Calculations on Nb5WCo4 in P4/mmm, no. 123 (under uniaxial strain of -0.75% in the [001] direction) with r2SCAN yield a density of states within about 0.2 eV of the Fermi level of 1.017 states/eV per atom, an energy relative to the unstrained cell of 0.566 meV/atom and a uniaxial stress, positive in tension of -2.048 GPa.

Calculations on Co3CuIn2 in P3m1, no. 156 (under 4.5 GPa) with GAM yield a net moment of 0.86 μB/atom.

Calculations on CaLaPt2Si4 in Amm2, no. 38 (at the lattice parameters of CaLaNi2Si4) with r2SCAN yield a mean distance to the nearest neighbour of 2.534 Å and a mean distance from the Pt site to its 5 nearest neighbours of 2.378 Å.

Calculations on Ag3Zn6Ga2BO12 in I222, no. 23 (ε_biax = +0.75% in the (010) plane) with PBEsol yield a volume of 11.8 Å³/atom.

Calculations on ZrNb2Si2C5 in P3m1, no. 156 (P3m1 site ordering, fraction of unlike pairs = 30%) with revTPSS yield a density of states within about 0.4 eV of the Fermi level of 0.299 states/eV per atom.

Calculations on LuCuO3 in Pm-3m, no. 221 with PBEsol yield a Poisson's ratio (Hill average) of 0.319, a longitudinal speed of sound in a polycrystal of 5.884 km/s, a transverse speed of sound in a polycrystal of 3.033 km/s and an elastic Debye temperature of 465.0 K.

With LDA, we obtain for Sr2Ca3Pt2 in C2/m, no. 12 an energy of formation of -0.66 eV/atom.

With PBEsol, we obtain for Ti5Ni3 in P4/mmm, no. 123 (ε_biax = +1.2% in the (001) plane) a volume of 13.9 Å³/atom.